## Rh2HfIn in Fm-3m
r2SCAN results
optical dielectric constant (real part, 633 nm): 3.0
imaginary dielectric function ε2(633 nm): 15

## Pt4GaSi3 in Pm
r2SCAN results
optical dielectric constant (real part, 633 nm): 11
imaginary dielectric function ε2(633 nm): 16

## ScRhGe in Pnma
r2SCAN results
optical dielectric constant (real part, 633 nm): 8.3
imaginary dielectric function ε2(633 nm): 16

## BaSr5Zn6 in Cmmm
r2SCAN results
optical dielectric constant (real part, 633 nm): -7.3
imaginary dielectric function ε2(633 nm): 12

## Y6Mg5Ge in Cmmm
r2SCAN results
optical dielectric constant (real part, 633 nm): -3.4
imaginary dielectric function ε2(633 nm): 18

## V2Ru3 in I4/mmm
r2SCAN results
optical dielectric constant (real part, 633 nm): 11
imaginary dielectric function ε2(633 nm): 53

## Ni6GaGe in Fm-3m
r2SCAN results
optical dielectric constant (real part, 633 nm): -13
imaginary dielectric function ε2(633 nm): 28

## SrMg2Cu2Ge2 in R-3m
r2SCAN results
optical dielectric constant (real part, 633 nm): 13
imaginary dielectric function ε2(633 nm): 14

## LaY2Al9 in R-3m
r2SCAN results
optical dielectric constant (real part, 633 nm): -10
imaginary dielectric function ε2(633 nm): 26

## YMgZn in P-62m
r2SCAN results
optical dielectric constant (real part, 633 nm): -14
imaginary dielectric function ε2(633 nm): 18

## Ir4Pt in Immm
r2SCAN results
optical dielectric constant (real part, 633 nm): -24
imaginary dielectric function ε2(633 nm): 33

## La2Cu3AuGe4 in P-4m2
r2SCAN results
optical dielectric constant (real part, 633 nm): 3.0
imaginary dielectric function ε2(633 nm): 20